compound  symmetry  method  (1/ρ)(dρ/dT) at room temperature [% per K]  electrical resistivity at 77 K [micro-ohm cm]  resistivity of a 8 nm nanowire along the most favorable of the three axes at room temperature [micro-ohm cm]  current-weighted carrier mean free path ℓ (300 K) [nm]  τ_Drude (300 K) [fs]  electronic thermal conductivity κe at room temperature estimated using the Wiedemann-Franz law [W/(m·K)]
Zr4C3  C2/m  r2SCAN  0.46  2.2  39  7.6  15  24
hexagonal intermetallic BaPt3Cu2  No. 191  PBEsol with spin–orbit coupling  0.35  6.3  59  9.1  18  23
tetragonal Ag3SnTe4 (silver tin telluride)  No. 121  PBEsol with spin–orbit coupling  0.34  14  88  5.9  12  12
L21 TmCu2In  -  r2SCAN  0.35  3.0  27  9.9  12  49
tetragonal intermetallic ZrRu4Al3  No. 123  r2SCAN  0.37  2.0  20  6.8  13  49
Ca5Pd2  C2/c  r2SCAN  0.35  5.4  49  11  24  27
hexagonal Sc3Sb2Te  No. 194  PBEsol with spin–orbit coupling  0.37  3.9  37  11  22  27
CaPd2Al3  P6/mmm  r2SCAN  0.38  2.7  20  9.8  13  37
tetragonal intermetallic NiRh4Zn5  No. 123  r2SCAN  0.36  0.99  15  18  24  130
hexagonal DyCuGe (dysprosium copper germanide)  No. 186  r2SCAN  0.35  6.4  66  17  28  20
tetragonal intermetallic NdMg12  No. 139  r2SCAN  0.37  1.9  17  17  21  58
tetragonal intermetallic LaAu3In4  No. 123  r2SCAN  0.34  4.8  29  7.1  7.7  34
Ca2Ni2Rh  Immm  r2SCAN  0.36  2.2  20  17  29  53
hexagonal intermetallic HoAgPb  No. 186  r2SCAN  0.34  7.5  86  25  36  21
cubic intermetallic CaAu5  No. 216  PBEsol with spin–orbit coupling  0.34  7.1  52  6.9  8.9  24
hexagonal SrAlSi (strontium aluminum silicide)  No. 187  r2SCAN  0.36  9.2  56  4.1  6.1  15
hexagonal intermetallic TmPt2Sn  No. 194  r2SCAN  0.35  3.3  25  9.5  13  44
monoclinic CrP2 (chromium phosphide)  No. 12  r2SCAN  0.43  3.0  53  8.2  22  16
ZrNi4P2  P42/mnm  r2SCAN  0.38  5.1  49  3.2  10  17
monoclinic Zr2Ti2C3 (zirconium titanium carbide)  No. 12  r2SCAN  0.48  1.4  26  7.9  18  31
MnP-type ZrTe  Pnma  PBEsol with spin–orbit coupling  0.36  12  82  5.4  14  10
tetragonal intermetallic CaAg4Zn2  No. 139  r2SCAN  0.35  2.4  26  11  11  61
tetragonal Ti2MnRh2CuGa2  No. 115  r2SCAN  0.37  3.6  44  8.7  20  30
C15 TaCr2  -  r2SCAN  0.38  4.4  52  3.4  7.2  19
tetragonal TiSb2 (titanium antimonide)  No. 140  PBEsol with spin–orbit coupling  0.37  7.7  91  15  39  15
L12 YPd3  No. 221  r2SCAN  0.35  1.2  19  26  32  110
Li2CdSn  Fm-3m  r2SCAN  0.35  5.8  37  5.1  4.4  28
cubic Laves phase LaAl2  No. 227  r2SCAN  0.36  8.0  73  4.1  6.9  15
orthorhombic intermetallic Ca4PtZn3  No. 25  r2SCAN  0.35  5.7  26  6.4  11  25
Pd3Cu2Ag  P4/mmm  r2SCAN  0.35  0.73  17  32  33  190
hcp Ag  P63/mmc  r2SCAN  0.35  0.38  9.5  45  29  380
tetragonal Hf3Se2 (hafnium selenide)  No. 139  r2SCAN  0.35  5.6  39  9.8  14  26